Task: estimate the r2SCAN+rVV10 result for the reaction N-H* + Ge(OMe)4 → N-Ge(OMe)3* + MeOH (first ligand exchange) on β-Si3N4(0001) with 6.0 NH2 and 6.0 NH per nm² (1.50 nm² cell).
Answer: length of the newly formed Ge–N bond in the product 1.79 Å